First-principles data

| crystal | functional | remark | bond dissociation energy at 0 K [eV] |
|---|---|---|---|
| gas-phase dissociation MoCl4(NEt2) → MoCl4 + NEt2 | PBE0-D3(BJ)//ωB97X-D3(BJ) | not checked against measurements | 1.80 |
| the gas-phase dissociation Nb(NtBu)(OH)3 → Nb(NtBu)(OH)2 + OH | B2GP-PLYP-D3(BJ)//ωB97X-D3(BJ) | not checked against measurements | 5.09 |
| GeCl2(OH2) → GeCl2 + H2O (gas phase) | r2SCAN-D4//ωB97X-D3(BJ) | not checked against measurements | 0.57 |
| splitting of a free ReO2Cl3 molecule into neutral ReOCl3 and O fragments | ωB97M-V//ωB97X-D3(BJ) | not checked against measurements | 4.20 |